- C12H10Cl2N2Zn (P-1): r2SCAN+rVV10 hole effective mass along a direction 22° from [1−1−1] 1.4 m₀, hole effective mass along a direction 3° from [111] 3.2 m₀
- KMgPO4 (P21/c): DFT (r2SCAN) hole mass along the b-axis 32 m₀
- BrLiO<sub>2</sub>Po (P2<sub>1</sub>/m): DFT (r2SCAN) hole mass along the b-axis 2.2 m₀, hole effective mass along a direction 3° from [10−1] 2.5 m₀, hole effective mass along a direction 10° from [101] 2.8 m₀
- AtH<sub>2</sub>Li (Cmcm): r2SCAN+rVV10 hole mass along the b-axis 0.94 m₀, m<sub>h</sub>* along c 1.9 m₀, hole mass along the a-axis 2.8 m₀
- AcPdBr (P-3m1): r2SCAN+rVV10 hole effective mass in the ab plane 0.58 m₀, m<sub>h</sub>* along c 9.3 m₀
- F<sub>6</sub>TcTl<sub>2</sub> (P-3m1): DFT (r2SCAN) hole effective mass in the ab plane 9.6 m₀
- ClRa<sub>2</sub>Sb (R-3m): r2SCAN+rVV10 hole effective mass in the ab plane 2.2 m₀, m<sub>h</sub>* along c 7.3 m₀
- FeO<sub>6</sub>PuSr<sub>2</sub> (P2<sub>1</sub>/c): r2SCAN+U effective hole mass along a direction tilted 9° from the normal to the a–b plane 2.0 m₀, hole mass along the b-axis 3.4 m₀, m<sub>h</sub> at 9° to [100] 6.6 m₀